amorphous indium zinc oxide with an atomic In:Zn ratio of 1:5, O atom (bonded to 4 Zn; 2.74 Å from the defect) at an O vacancy (charge 0; the missing O was bonded to 1 In and 4 Zn; nearest metals Zn at 1.7 Å, Zn at 1.7 Å, In at 2.3 Å, Zn at 2.3 Å and Zn at 2.4 Å) by HSE06 on r2SCAN geometries (remark: such values missed their lab check; a learned potential made the glass; it may ionize in a larger cell) -> ¹⁷O quadrupolar coupling constant C_Q 1.90 MHz